First-principles data

## BaRhSn4 (Pmma), (101) surface
r2SCAN results
E_surf: 0.33 J m-2

## LaYMg4 (F-43m)
r2SCAN results
net magnetization: 0.00 μ_B/atom